compound, space group, system, functional, remark, formation energy [eV]
MgIrRhAl, F-43m, "neutral Va_Mg center, 32-atom supercell, referenced to the pure elements", hybrid DFT (HSE06), doubtful: it includes the strain energy of another functional's geometry, 3.44
TiTaCN, R3m, "neutral B_i center, 28-atom supercell, referenced to the pure elements", DFT (r2SCAN), -, 3.85
CdHg3Zn3Te7, R3m, "neutral Hg-on-Zn antisite (site 2 of 3), 42-atom cell, from the pure elements", hybrid DFT (HSE06), -, 0.60
Hf3CN2, P4/mmm, "neutral N vacancy (site 3 of 3), 48-atom cell, from the pure elements", optB88-vdW, doubtful: it includes the strain energy of another functional's geometry, 4.30
NaAuPbTe2, P-1, "neutral Pb interstitial, 30-atom cell, from the pure elements", hybrid DFT (HSE06), doubtful: it includes the strain energy of another functional's geometry, 1.69
WMo2S5Te, -, "neutral Va_S center (site 2 of 5) in a sheet, 27-atom supercell, referenced to the pure elements", DFT (PBEsol), -, 3.14
MgAu2Bi, P4/mmm, "neutral Mg_Au center, 32-atom supercell, referenced to the pure elements", DFT (r2SCAN), -, -0.02
Ga2AsSb, P1, "neutral Sb vacancy (site 1 of 4), 48-atom cell, from the pure elements", PET-OMAD-S (machine-learned potential), -, 2.36